First-principles data

monoclinic HgGeSiO₅ in No. 15 by r2SCAN => formation enthalpy -1.87 eV atom⁻¹